Task: estimate the harmonic transition-state theory on RPBE//rev-vdW-DF2 result for the CH3CH(CH2)NC(CH2)NC(CH3)CH3* fragmentation step giving CH3CH(CH2)NC(CH2)N* + CH3CCH3* on a NiSi(111) slab with an Ni/Si mixed termination (remark: the surface itself rearranges).
Answer: decadic logarithm of the forward rate coefficient in s⁻¹ at 200 °C 8.9, decadic logarithm of the forward rate coefficient in s⁻¹ at 300 °C 10.0 and decadic logarithm of the forward rate coefficient in s⁻¹ at 400 °C 10.8

Q: What does harmonic transition-state theory on RPBE//rev-vdW-DF2 give for SiHCl2* → SiHCl* + Cl* on Ir(111)?
A: The decadic logarithm of the forward rate coefficient in s⁻¹ at 200 °C is 7.2, the decadic logarithm of the forward rate coefficient in s⁻¹ at 300 °C is 8.1, the decadic logarithm of the forward rate coefficient in s⁻¹ at 400 °C is 8.7 and the log10 of the reverse rate coefficient in s⁻¹ per surface site at 300 °C, for unit coverages of the reacting species is 7.1.

Q: What does harmonic transition-state theory on rev-vdW-DF2 give for the reaction SiFI2* → SiFI* + I* on Si-terminated NiSi2(111) (remark: this method missed its lab check on barriers)?
A: The decadic logarithm of the forward rate coefficient in s⁻¹ at 200 °C is 6.2, the decadic logarithm of the forward rate coefficient in s⁻¹ at 300 °C is 7.3, the decadic logarithm of the forward rate coefficient in s⁻¹ at 400 °C is 8.1 and the log10 of the reverse rate coefficient in s⁻¹ per surface site at 300 °C, for unit coverages of the reacting species is 6.4.

Task: estimate the harmonic transition-state theory on rev-vdW-DF2 result for dissociation of adsorbed CH3CH2CH2CH3 into CH3CH2CH2CH2* and H* on Si-terminated NbSi2(10-12) (remark: this method missed its lab check on barriers; the surface itself rearranges).
Answer: decadic logarithm of the forward rate coefficient in s⁻¹ at 200 °C 0.2, decadic logarithm of the forward rate coefficient in s⁻¹ at 300 °C 2.2, decadic logarithm of the forward rate coefficient in s⁻¹ at 400 °C 3.6, log10 of the reverse rate coefficient in s⁻¹ per surface site at 300 °C, for unit coverages of the reacting species 0.0 and log10 γ at 300 °C, γ = reaction probability per gas-surface collision -10.0

Q: What does harmonic transition-state theory on optB88-vdW//rev-vdW-DF2 give for the reaction MoO(EtCp)* → Mo(EtCp)* + O* on Mo(110) (remark: the same calculation in rev-vdW-DF2 missed its lab check on barriers)?
A: The decadic logarithm of the forward rate coefficient in s⁻¹ at 200 °C is 5.3, the decadic logarithm of the forward rate coefficient in s⁻¹ at 300 °C is 6.7, the decadic logarithm of the forward rate coefficient in s⁻¹ at 400 °C is 7.7 and the log10 of the reverse rate coefficient in s⁻¹ per surface site at 300 °C, for unit coverages of the reacting species is 7.1.

Task: estimate the harmonic transition-state theory on r2SCAN+rVV10//rev-vdW-DF2 result for the reaction chain-C6* → CCCC* + C2* on Ni-terminated δ-Ni2Si(100) (axes b < a < c) (chain-C6: a chain of bare carbon atoms) (remark: the same calculation in rev-vdW-DF2 missed its lab check on barriers).
Answer: decadic logarithm of the forward rate coefficient in s⁻¹ at 200 °C -1.3, decadic logarithm of the forward rate coefficient in s⁻¹ at 300 °C 1.1, decadic logarithm of the forward rate coefficient in s⁻¹ at 400 °C 2.7 and log10 of the reverse rate coefficient in s⁻¹ per surface site at 300 °C, for unit coverages of the reacting species 3.1

Task: estimate the harmonic transition-state theory on optB88-vdW//rev-vdW-DF2 result for the dissociation step AlH2(N(CH3)3)(ad) → AlH2(ad) + N(CH3)3(ad) on the Rh(111) slab (remark: the same calculation in rev-vdW-DF2 missed its lab check on barriers).
Answer: decadic logarithm of the forward rate coefficient in s⁻¹ at 200 °C 2.6, decadic logarithm of the forward rate coefficient in s⁻¹ at 300 °C 4.5 and decadic logarithm of the forward rate coefficient in s⁻¹ at 400 °C 5.9

Task: estimate the harmonic transition-state theory on r2SCAN+rVV10//rev-vdW-DF2 result for the reaction Al(N(CH3)2)(Cp)* → Al(N(CH3)2)* + (Cp)* on Al-terminated γ-TiAl(110) (remark: the same calculation in rev-vdW-DF2 missed its lab check on barriers; the slab's lower magnetic state isn't used).
Answer: decadic logarithm of the forward rate coefficient in s⁻¹ at 200 °C 4.0, decadic logarithm of the forward rate coefficient in s⁻¹ at 300 °C 5.7, decadic logarithm of the forward rate coefficient in s⁻¹ at 400 °C 6.9 and log10 of the reverse rate coefficient in s⁻¹ per surface site at 300 °C, for unit coverages of the reacting species 12.0